amorphous In-Zn-O with In:Zn = 1:2, Zn atom (neighbours O at 1.95, 2.00, 2.04 and 2.10 Å; nearest metal Zn at 2.79 Å; 2.59 Å from the defect) at interstitial H (charge +1; as a hydroxyl; nearest metals Zn at 2.4 Å, Zn at 2.6 Å, Zn at 2.6 Å, Zn at 2.6 Å and Zn at 2.7 Å) by HSE06 on r2SCAN geometries (remark: such values missed their lab check; a learned potential made the glass; the structure isn't a minimum in HSE06; the sign means little, as η is near 1) -> ⁶⁷Zn quadrupole coupling C_Q (eQV_zz/h) 18.8 MHz, η_Q 0.95
tetragonal MgPPd5 (No. 123), orientation-averaged, single crystal, diffuse surface scattering (p = 0) by PBEsol + a Boltzmann size-effect model (remark: not checked against measurements; its bulk resistivity comes from a calculation that missed its lab check) -> ρ_film (5 nm, 295 K) 31.2 μΩ·cm, ρ_film (10 nm, 295 K) 22.1 μΩ·cm, ρ_film (20 nm, 295 K) 17.1 μΩ·cm, ρ_film (50 nm, 295 K) 14.0 μΩ·cm
a stack of h-BN on monolayer WSe2, interface 2 by HISS (remark: the same calculation in HSE06 missed its lab check) -> valence band offset (VBM of monolayer WSe2 less that of h-BN) 1.81 eV, conduction band offset (CBM of h-BN less that of monolayer WSe2) 2.62 eV
N on O's site in amorphous In-Ga oxide (In:Ga = 1:2), at an O site originally bonded to Ga at 1.90 Å, Ga at 1.90 Å, Ga at 1.97 Å, In at 2.54 Å by HISS (remark: a learned potential made the glass; not checked against measurements, and a related check on crystals missed; a single hole may be bound too weakly; one site in one model) -> effective correlation energy U -0.77 eV
amorphous In-Ga-Zn oxide (In:Ga:Zn = 1:1:2), H atom (neighbours Zn at 1.80 Å (which has 3 O), In at 1.80 Å (3 O); nearest O at 2.85 and 2.96 Å) at an O vacancy holding two H (charge +2; as one H on metal and a hydroxyl; the missing O was bonded to 1 In, 1 Ga and 2 Zn; nearest metals In at 2.0 Å, Zn at 2.2 Å, Zn at 2.4 Å, Ga at 2.6 Å and Zn at 3.5 Å) by LAK on r2SCAN geometries (remark: such values missed their lab check, which had only other elements; a learned potential made the glass; includes a lasting rearrangement of the glass) -> C_Q(²H) 0.055 MHz, η_Q 0.48
bimolecular oxidative-addition reaction between Mo(CO)5(g) and CH3CH2I(g) producing Mo(C2H5)I(CO)5(g) by transition-state theory with Eckart tunneling on ωB97M-V//ωB97X-D3(BJ) (remark: this method missed its lab check on rates; may be far slower at low pressure; backside and radical paths weren't searched) -> log10 of the bimolecular rate constant in cm³/(molecule·s) at 100 °C (high-pressure limit) -24.8, log10 of the bimolecular rate constant in cm³/(molecule·s) at 200 °C (high-pressure limit) -22.7, log10 of the bimolecular rate constant in cm³/(molecule·s) at 300 °C (high-pressure limit) -21.3, log10 of the bimolecular rate constant in cm³/(molecule·s) at 400 °C (high-pressure limit) -20.3
Ta(CH2)(CH3)2Cl2 adsorbed on N-terminated ε-TaN(10-11) by rev-vdW-DF2 -> d_min(Ta–N), adsorbate Ta to surface N 1.98 Å, shortest bond from adsorbate Ta to surface Ta 3.13 Å, d_min(C–Ta), adsorbate C to surface Ta 2.33 Å, d_min(Cl–Ta), adsorbate Cl to surface Ta 2.50 Å, d_max(Ta-C) within the adsorbate 2.19 Å, d_max(Ta-Cl) within the adsorbate 2.72 Å
α-cristobalite SiO2(101) surface with 2.4 OSi(CH3)3 and 2.4 OH groups per nm², F atom (bonded to Si of the surface; accepting an H bond from O) of reacted SiF4 (split into CH3F3Si (with CH3 from the slab, with no bond to the surface) and F (on Si)), surface coverage 0.61 nm⁻² by r2SCAN+rVV10 (remark: one of several forms of this termination; other products may be lower) -> distance from adsorbate F to the bonded surface Si atom 1.62 Å, d(H···A) of the H-bond accepted from O 1.84 Å, perpendicular height above the outermost heavy atom of the adsorbate-free substrate -1.6 Å
4H-CSi, C self-interstitial adjacent to a P-for-Si substitution, 4H polytype, charge -1, C1 but nearly Cs symmetry, local vibrational mode: the highest of 3, an asymmetric C-C-P stretch by r2SCAN -> ¹²C→¹³C isotope shift of the harmonic frequency for the defect's C atom -36.1 cm^-1, ¹²C→¹³C isotope shift of the harmonic frequency for one C atom 1.45 Å from the defect's C -14.2 cm^-1
bare monoclinic ZrO2(-111), surface O atom (bonded to N of the adsorbate; 2.7 Å above the adsorbate-free surface's top heavy atom) beside reacted NF3 (split into NO (with O from the slab, with no bond to the surface) and 3 × F (on Zr)), coverage 0.75 per nm² by PBEsol ΔSCF on r2SCAN+rVV10 geometries (remark: its lab check passed, but had no case like this; other products may be lower; less sure, as electrons probably drifted into a level that the hole pulls down; functionals disagree widely) -> O 1s core ionization energy (relative to the vacuum level of the surface with no adsorbate, calibrated using one experimental peak) 541.55 eV, O 1s binding energy shift relative to the substrate peak 6.21 eV
gas-phase dissociation Ga(EtCp)Me2 → Ga(EtCp)Me + CH3 by PBE0-D3(BJ)//ωB97X-D3(BJ) (remark: not checked against measurements) -> BDE(0 K) 3.06 eV
substitutional defect Sb_Ga in an unsupported GaS sheet one monolayer thick by HSE06 (remark: such sites, shapes and spins missed their lab check) -> total spin moment, charge state 0 0.0 μB, d(Sb–S) to the nearest neighbour at q = 0 2.46 Å, net Bader charge of Sb in the 0 charge state 0.73 e, total spin moment, charge state -1 1 μB, d(Sb–S) to the nearest neighbour at q = -1 2.52 Å, net Bader charge of Sb in the -1 charge state 0.41 e